First-principles data

1. MgB2C (space group Cmmm): r2SCAN atomic volume 9.4 Å3/atom